Calculated properties

At the rev-vdW-DF2 level, HCO(ads) → CH(ads) + O(ads) on the Rh(100) surface (remark: this method missed its lab check) shows an activation barrier relative to the adsorbed reactant of 1.05 eV.
At the r2SCAN+rVV10//rev-vdW-DF2 level, the conversion of adsorbed Hf(NH)Cl2 to adsorbed Hf(HCl)NCl on the Hf/N-terminated HfN(100) surface (remark: the same calculation in rev-vdW-DF2 missed its lab check) shows an activation barrier relative to the adsorbed reactant of 3.36 eV.
At the r2SCAN+rVV10//rev-vdW-DF2 level, the dissociation of adsorbed Co(CO)3(NO) into adsorbed Co(CO)2(NO) and CO on Si-terminated CoSi2(111) with 8.1 preadsorbed H atoms per nm² (A = 1.12 nm²) (remark: the same calculation in rev-vdW-DF2 missed its lab check on clean surfaces' barriers; the layer rearranges into a lower form than its reference; counts from the reactant's rearranged layer; the top may be too high, as its layer is in a higher form than the reactant's) shows an activation barrier relative to the adsorbed reactant of 0.52 eV.
At the RPBE//rev-vdW-DF2 level, the reaction CF2C(O)CHC(CF)O* → CC(O)CHC(CF2)O* + F* on Al/Cu-terminated θ-CuAl2(101) shows an activation barrier relative to the adsorbed reactant of 0.28 eV.
According to r2SCAN+rVV10//rev-vdW-DF2, the reaction IrCp(CO)2* → IrCp(CO)* + CO* on Ir(211) precovered with 7.7 O per nm² (1.82 nm² cell) (remark: the same calculation in rev-vdW-DF2 missed its lab check on clean surfaces' barriers; an adsorbed state may be short-lived) has an activation barrier relative to the adsorbed reactant of 0.02 eV.
At the rev-vdW-DF2 level, CH3CH2CHC(ads) → CH3CHCHC(ads) + H(ads) on the Pt(111) surface (remark: this method missed its lab check) shows an activation barrier relative to the adsorbed reactant of 0.84 eV.
According to optB88-vdW//rev-vdW-DF2, the elementary step Al(Me-amd)(C2H5)* → Al(C2H5)* + Me-amd* on the Al-terminated Ni2Al3(10-11) surface (Me-amd: N,N'-dimethylacetamidinate) (remark: the same calculation in rev-vdW-DF2 missed its lab check; DFT didn't follow the whole path) has an activation barrier relative to the adsorbed reactant of 1.07 eV.
According to r2SCAN+rVV10//rev-vdW-DF2, O2(ad) → 2 O(ad) on the dmpd-precovered Ru(10-15) surface, 1.2 dmpd per nm² (1.69 nm² cell, dmpd: 2,4-dimethylpentadienyl) (remark: the same calculation in rev-vdW-DF2 missed its lab check on clean surfaces' barriers; an adsorbed state may be short-lived; it may split as it lands) has an activation barrier relative to the adsorbed reactant of 0.05 eV.
According to optB88-vdW//rev-vdW-DF2, Si3H8* → SiH3SiHSiH3* + H* on Co/Si-terminated CoSi(100) with 2.6 acac per nm² (1.56 nm² cell, acac: acetylacetonate) (remark: the same calculation in rev-vdW-DF2 missed its lab check on clean surfaces' barriers; an adsorbate has partly split; it may split as it lands) has an activation barrier relative to the adsorbed reactant of 0.28 eV.
At the rev-vdW-DF2 level, the reaction Ni(tmeda)Cl2* → NiCl2* + tmeda* on Al/Ni-terminated NiAl(110) precovered with 21.9 Ni per nm² (1.64 nm² cell, tmeda: tetramethylethylenediamine) (remark: this method missed its lab check on clean surfaces' barriers; the program warned about an electronic state; an adsorbed state may be short-lived; the path may rise further; only an estimate, as no saddle converged) shows an activation barrier relative to the adsorbed reactant of 0.04 eV.
According to r2SCAN+rVV10//rev-vdW-DF2, the reaction AlH2(Cp)* → AlH2* + (Cp)* on Al/Cu-terminated η2-CuAl(001) (axes b < c < a) (remark: the same calculation in rev-vdW-DF2 missed its lab check; the saddle has no imaginary mode on a rigid slab) has an activation barrier relative to the adsorbed reactant of 0.65 eV and an apparent activation barrier, referenced to the gas-phase reactant of -1.74 eV.
According to r2SCAN+rVV10//rev-vdW-DF2, the dissociation of adsorbed MoO2Br2 into adsorbed MoO2Br and Br on CO-precovered Mo(110) (10.7 CO per nm²) (A = 1.12 nm²) (remark: the same calculation in rev-vdW-DF2 missed its lab check on clean surfaces' barriers; it may split as it lands; the saddle has no imaginary mode on a rigid slab) has an activation barrier relative to the adsorbed reactant of 0.81 eV.